Computed values

When V2W2Mo5 (space group P-1, no. 2) is calculated with r2SCAN, the Vzz(V) is -0.51 ×10²¹ V/m², the η of the EFG at V is 0.08, the abs(CQ) for V is 0.637 MHz, the highest pure quadrupole resonance frequency of vanadium is 0.136 MHz, the Vzz(W) is -3.40 ×10²¹ V/m² and the η of the EFG at W is 0.73.
We ran r2SCAN+rVV10 on Tl2NpBr6 (space group P-31m, no. 162) and found that its E_f is -1.33 eV/atom.
We ran r2SCAN on SrPdO2 (space group Cmme, no. 67) and found that its real permittivity ε′ at 633 nm is 2.4 and its Im(ε) at 633 nm is 2.8.
We ran r2SCAN+rVV10 on Cs2OsBr5Cl (space group I4mm, no. 107) and found that its NN Os–Cl separation is 2.32 Å, its NN Os–Br separation is 2.47 Å and its NN Cs–Br separation is 3.71 Å.
When BaLaCrTiO6 (space group F-43m, no. 216) is calculated with r2SCAN+U, the average electron effective mass is 0.96 mₑ.
We ran r2SCAN on Na3CrPu2Se6 (space group C2/m, no. 12) and found that its occupied Se 4p band center relative to the valence band maximum is -2.79 eV.
When La2Fe2Si2C (space group C2/m, no. 12) is calculated with r2SCAN, the magnetic moment is 0.00 μB per atom.
We ran r2SCAN on Zr2IrSi2 (space group Immm, no. 71) and found that its ρλ figure of merit along the worst transport axis is 24.5 ×10⁻¹⁶ Ω m².